{"compound": "a-InGaZnO4 at a low density of 5.53 g/cm³", "system": "In atom (bonded to 5 O; to 4 O without the defect; 3.88 Å from the defect) at interstitial H (charge -1; as a hydroxyl; nearest metals Zn at 2.3 Å, In at 2.6 Å, Zn at 2.9 Å, In at 2.9 Å and Ga at 2.9 Å)", "method": "LAK on r2SCAN geometries", "remark": "such values missed their lab check, which had only other elements; a learned potential made the glass; metals trap two of the electrons, and in HSE06 such forms are almost never as stable as charge +1", "¹¹⁵In nuclear quadrupole coupling constant (C_Q) [MHz]": -136}